Calculated properties

At the MACE-MPA-0 (machine-learned potential) level, a neutral Mo vacancy (site 1 of 2) in NbWMo2S8 [Pmm2] (24-atom cell, from the pure elements) (remark: doubtful: it includes the strain energy of another functional's geometry) shows a defect formation energy of 4.89 eV.

At the PBE level, a neutral vacant tin site (site 2 of 2) in ordered Sn0.75Ge0.25O2 [Cmmm] (relative to the pure elements, supercell of 24 atoms) shows a defect formation energy of 10.91 eV.

At the r2SCAN level, a neutral O vacancy (site 3 of 4) in CdCu3O4 [P3m1] (32-atom cell, from the pure elements) shows a defect formation energy of 1.75 eV.

According to PBE+D3(BJ), a neutral germanium-on-selenium antisite defect (next to 1 Ge and 2 Sn) in Sn2GeSe6 [C2/m] (relative to the pure elements, supercell of 27 atoms) has a defect formation energy of 0.34 eV.

According to r2SCAN, a neutral vacant lanthanum site in NaCl-type lanthanum monoselenide (supercell size: 32 atoms, chemical potential limit: Se-rich) has a defect formation energy of -2.55 eV.

At the r2SCAN level, a neutral vacant cadmium site in CdTi2 [I4/mmm] (supercell size: 27 atoms, chemical potential limit: Ti-rich) shows a defect formation energy of 1.41 eV.

At the LDA level, a neutral hydrogen interstitial defect in ordered Ba0.5Ca0.5Ga2O4 [Imm2] (relative to the pure elements, supercell of 28 atoms) (remark: doubtful: it includes the strain energy of another functional's geometry) shows a defect formation energy of 0.98 eV.

At the AM05 level, a neutral oxygen interstitial defect in palladium (relative to the pure elements, supercell of 27 atoms) (remark: doubtful: it includes the strain energy of another functional's geometry) shows a defect formation energy of 1.34 eV.

At the PBE level, a neutral germanium-on-magnesium antisite defect in magnesium germanium nitride [P3m1] (relative to the pure elements, supercell of 36 atoms) (remark: doubtful: it includes the strain energy of another functional's geometry) shows a defect formation energy of 2.39 eV.

At the PBEsol level, a neutral native lanthanum interstitial in La5Sb3 [P63/mcm] (supercell size: 32 atoms, chemical potential limit: La-rich) shows a defect formation energy of 1.07 eV.

At the PBEsol level, a neutral arsenic-on-phosphorus antisite defect in Mg3PAs [Pmm2] (relative to the pure elements, supercell of 30 atoms) shows a defect formation energy of 0.08 eV.

According to PET-MAD-S 1.6 (machine-learned potential), a neutral vacant sulfur site in 1T-lithium titanium disulfide [P-3m1] (relative to the pure elements, supercell of 36 atoms) has a defect formation energy of 3.48 eV.

At the r2SCAN+rVV10 level, a neutral vacant germanium site (6-fold site) in Ge2SiN4 [R3m] (relative to the pure elements, supercell of 28 atoms) shows a defect formation energy of 7.13 eV.

At the SevenNet-l3i5 (machine-learned potential) level, a neutral vacant selenium site in VWS3Se [P3m1] (relative to the pure elements, supercell of 24 atoms) (remark: doubtful: it includes the strain energy of another functional's geometry) shows a defect formation energy of 1.85 eV.

At the PBEsol level, a neutral Ti interstitial in half-Heusler TiPtGe [F-43m] (48-atom cell, from the pure elements) shows a defect formation energy of 1.08 eV.

According to rSCAN, a neutral silicon-on-germanium antisite defect in ordered Si0.5Ge0.5O2 [Cmmm] (biaxial ε_∥ = -2.25% on (001) ≡ {001}_tet, 24 atoms/cell, μ_i from the pure elements) (remark: doubtful: it includes the strain energy of another functional's geometry) has a defect formation energy of -2.98 eV.

At the SevenNet-l3i5+D3(BJ) (machine-learned potential) level, a neutral sulfur-on-selenium antisite defect (site 2 of 3) in Cd6SSe5 [R3] (relative to the pure elements, supercell of 24 atoms) shows a defect formation energy of -0.22 eV.

According to PBEsol, a neutral vacant zirconium site in ordered MnZr0.5Ti0.5O3 [R3] (relative to the pure elements, supercell of 40 atoms) has a defect formation energy of 6.48 eV.

At the MACE-MPA-0 (machine-learned potential) level, a neutral vacant vanadium site in VCrSe2Te2 [P-6m2] (relative to the pure elements, supercell of 24 atoms) (remark: doubtful: it includes the strain energy of another functional's geometry) shows a defect formation energy of 1.51 eV.

At the PET-OMat-S+D3(BJ) (machine-learned potential) level, a neutral Ti-on-Hf antisite in Hf2ZrTiO8 [C2/m] (36-atom cell, from the pure elements) shows a defect formation energy of 1.69 eV.

At the SevenNet-0 (machine-learned potential) level, a neutral vacant platinum site (next to 3 S and 3 Te) in ordered PtS1.5Te0.5 [P3m1] (relative to the pure elements, supercell of 24 atoms) (remark: doubtful: it includes the strain energy of another functional's geometry) shows a defect formation energy of 1.50 eV.

At the PBEsol level, a neutral vacant oxygen site (site 4 of 5) in lanthanum metaphosphate [C2221] (relative to the pure elements, supercell of 26 atoms) shows a defect formation energy of 4.38 eV.

At the LDA level, a neutral vacant indium site (site 2 of 3) in ordered In0.75Ga0.25Se [P3m1] (relative to the pure elements, supercell of 32 atoms) (remark: doubtful: it includes the strain energy of another functional's geometry) shows a defect formation energy of 2.43 eV.

According to PET-OMAD-S (machine-learned potential), a neutral native phosphorus interstitial in ordered Ta0.5Nb0.5P [Imm2] (relative to the pure elements, supercell of 32 atoms) has a defect formation energy of 3.03 eV.